{"compound": "Cu3Be2O5", "space_group": "C2", "method": "r²SCAN+U", "density [g/cm³]": 5.25, "energy above competing phases [meV/atom]": 224}
{"compound": "Ti3Ta3N5", "space_group": "P63mc", "method": "r²SCAN", "density [g/cm³]": 10.63, "energy above competing phases [meV/atom]": 39, "cohesive energy [eV/atom]": 7.17, "states at Fermi level [per eV per atom]": 0.33}
{"compound": "CdTi2Se4", "space_group": "C2/m", "method": "r²SCAN", "density [g/cm³]": 5.52, "energy above competing phases [meV/atom]": 80, "cohesive energy [eV/atom]": 4.04, "states at Fermi level [per eV per atom]": 0.25}
{"compound": "SrCuZnF7", "space_group": "Pnma", "method": "r²SCAN", "density [g/cm³]": 4.65, "energy above competing phases [meV/atom]": -8, "cohesive energy [eV/atom]": 4.05}
{"compound": "TaRe4C5", "space_group": "Amm2", "method": "r²SCAN", "density [g/cm³]": 16.05, "energy above competing phases [meV/atom]": 176, "cohesive energy [eV/atom]": 7.64, "states at Fermi level [per eV per atom]": 0.33}
{"compound": "BPS4", "space_group": "P-42c", "expt.": "BPS4 (α, orthorhombic, I222): density = 2.12 g/cm³ (calculated from measured lattice parameters, X-ray)", "method": "rev-vdW-DF2", "density [g/cm³]": 2.24, "energy above competing phases [meV/atom]": 14}
{"compound": "AgGeSiTe4", "space_group": "P2/c", "system": "nonmagnetic calculation", "method": "r²SCAN+rVV10", "density [g/cm³]": 5.41, "cohesive energy [eV/atom]": 3.21}
{"compound": "Ti2MoAs5", "space_group": "Cm", "method": "r²SCAN+rVV10", "density [g/cm³]": 6.71, "states at Fermi level [per eV per atom]": 0.10}